Calculated properties

| Compound | Symmetry | Theory | Remark | Debye characteristic temperature from elastic data [K] |
|---|---|---|---|---|
| CrWO6 | Imma | PET-OMat-S (machine-learned potential) | doubtful: it relaxed to a cell whose proportions differ from the given one's by over 8% | 346.3 |
| AgCuBr2 | P3m1 | PBE | - | 129.7 |